Crystal; Case; Functional; Remark; Result
gaseous SnCl3I; name: trichloroiodotin; r²SCAN-D4//ωB97X-D3(BJ); "not checked against measurements; probably a little low, as the bonds to iodine come out too short"; "EA_vert 1.56 eV; vertical detachment energy (VDE) of the anion 3.52 eV"
gaseous SnFI2; name: fluorodiiodotin; CCSD(T)//ωB97X-D3(BJ); "not checked against measurements; probably a little low, as the bonds to iodine come out too short"; "EA_vert 3.24 eV; vertical detachment energy (VDE) of the anion 4.15 eV"
gaseous IrI(CO); name: carbonyliodoiridium; PBE0-D3(BJ)//ωB97X-D3(BJ); "not checked against measurements; a ground state's spin is unsure; probably a little low, as the bonds to iodine come out too short"; EA_vert 3.01 eV
gaseous InH2I; name: dihydridoiodoindium; CCSD(T)//ωB97X-D3(BJ); "not checked against measurements; probably a little low, as the bonds to iodine come out too short"; "EA_vert 0.57 eV; vertical detachment energy (VDE) of the anion 1.97 eV"
gaseous ZnFI; name: fluoroiodozinc; PBE0-D3(BJ)//ωB97X-D3(BJ); "not checked against measurements; probably a little low, as the bonds to iodine come out too short"; "EA_vert 0.44 eV; vertical detachment energy (VDE) of the anion 2.28 eV"
gaseous Ni(CO); name: carbonylnickel; PBE0-D3(BJ)//ωB97X-D3(BJ); not checked against measurements; "EA_vert 0.58 eV; electron affinity (adiabatic) 0.62 eV; vertical detachment energy (VDE) of the anion 0.62 eV"
gaseous CuClBr; name: bromochlorocopper; B2GP-PLYP-D3(BJ)//ωB97X-D3(BJ); "not checked against measurements; the double hybrid and the other functionals disagree"; "EA_vert 4.91 eV; electron affinity (adiabatic) 4.94 eV; vertical detachment energy (VDE) of the anion 5.08 eV"
gaseous Co(NO); name: nitrosylcobalt; ωB97M-V//ωB97X-D3(BJ); "not checked against measurements; a ground state's spin is unsure; spin-contaminated; lacks the spin-orbit correction; a species has a lower electronic state than the one used"; EA_vert 0.69 eV
gaseous NiOF; name: fluorooxonickel; ωB97M-V//ωB97X-D3(BJ); not checked against measurements; "EA_vert 3.13 eV; electron affinity (adiabatic) 3.17 eV; vertical detachment energy (VDE) of the anion 3.21 eV"
gaseous CrOCl3; name: trichlorooxochromium; B2GP-PLYP-D3(BJ)//ωB97X-D3(BJ); "not checked against measurements; spin-contaminated"; "EA_vert 4.40 eV; electron affinity (adiabatic) 4.89 eV"
gaseous TaCl2Br; name: bromodichlorotantalum; B2GP-PLYP-D3(BJ)//ωB97X-D3(BJ); "not checked against measurements; a ground state's spin is unsure; spin-contaminated"; EA_vert 1.34 eV
gaseous BH(AsH3); name: (arsine)hydridoboron; CCSD(T)//ωB97X-D3(BJ); "not checked against measurements; a ground state's spin is unsure; a species has a lower, rearranged form; spin-contaminated; the neutral has a lower form"; EA_vert 0.23 eV